[HSE12s] Cs2LiYI6 (space group Fm-3m, no. 225): theoretical band gap Eg = 4.07 eV
[ωB97X] Sn3Br4I2 (space group P-3m1), +2% biaxial strain in the (0001) plane: theoretical band gap Eg = 6.54 eV
[PBEsol] Mo2W5 (space group R-3m, no. 166): theoretical band gap Eg = 0.00 eV
[r2SCAN] AuFeClBr3 (space group P1) (remark: doubtful: it includes the strain energy of another functional's geometry): E_f = -0.65 eV atom⁻¹